* (100)-(2×1) Si0.5Ge0.5 with one H on each dimer atom, etch step (*Ge)2(*SiH)GeH + H2O(g) + H2O(g) → (*Ge)2(*SiH)Ge(OH) + H2(g) + H2O(g) (H2O replacing H, with a second H2O as the proton's relay), 1.22 nm² cell: transition-state theory on ωB97M-V//r2SCAN+rVV10 (remark: r2SCAN+rVV10 missed its lab check on barriers; one random arrangement of the alloy) log10 of the rate constant of crossing the barrier in s⁻¹ (from the adsorbed state, 25 °C) -23.5, log10 of the rate constant of crossing the barrier in s⁻¹ (from the adsorbed state, 250 °C) -9.0, log10 of the rate constant of crossing the barrier in s⁻¹ (from the adsorbed state, 600 °C) -1.4